DFT results

Mo(N(CH$_{3}$)$_{2}$)4* → Mo(CH$_{3}$NCH$_{2}$)(N(CH$_{3}$)$_{2}$)3* + H* on O-precovered Mo(110) (11.4 O/nm²), 1.75 nm² of surface per periodic cell; harmonic transition-state theory on RPBE//rev-vdW-DF2 (remark: the layer has a lower arrangement that the search missed; any barrier to entering the layer is left out; may be too fast, as any rise to the separated fragments isn't counted); log10 γ (reaction probability per gas-phase collision with the surface, no blocking by the layer, 300 °C): -17.9
reaction Ru(EtCp)(dmpd)* → Ru(CH3C(CH)CHC(CH2)CH3)(EtCp)* + H* on Ru(0001) precovered with 7.5 NH per nm², 1.59 nm² cell, dmpd: 2,4-dimethylpentadienyl; harmonic transition-state theory on rev-vdW-DF2 (remark: this method missed its lab check on clean surfaces' barriers; any barrier to entering the layer is left out; may be too fast, as any rise to the separated fragments isn't counted); log10 γ (reaction probability per gas-phase collision with the surface, no blocking by the layer, 300 °C): -2.1
reaction Rh(C2H4)2(Cp)* → Rh(C2H4)(Cp)* + C2H4* on Rh(111) precovered with 1.3 (Cp) per nm², 1.57 nm² of surface per periodic cell; harmonic transition-state theory on r2SCAN+rVV10//rev-vdW-DF2 (remark: the same calculation in rev-vdW-DF2 missed its lab check on clean surfaces' barriers; any barrier to entering the layer is left out; the slab's lower magnetic state isn't used; may be too fast, as any rise to the separated fragments isn't counted); log10 γ (reaction probability per gas-phase collision with the surface, no blocking by the layer, 300 °C): -0.2